Computed values

[DD-RSH-CAM] zinc-blende Ge0.5Si0.5 (F-43m, No. 216), Sc_Ge defect: r_min(Sc–Si), charge state q = 0 = 2.57 Å, off-center distance of the Sc dopant, charge state 0 = 0.64 Å, r_min(Sc–Si), charge state q = -1 = 2.66 Å, off-center distance of the Sc dopant, charge state -1 = 1.03 Å
[HSE06] 3C-SiC, Sc_C defect: r_min(Sc–Si), charge state q = +4 = 2.36 Å, off-center distance of the Sc dopant, charge state +4 = 1.10 Å, r_min(Sc–Si), charge state q = +3 = 2.34 Å, off-center distance of the Sc dopant, charge state +3 = 1.10 Å, r_min(Sc–C), charge state q = +2 = 2.15 Å, off-center distance of the Sc dopant, charge state +2 = 1.32 Å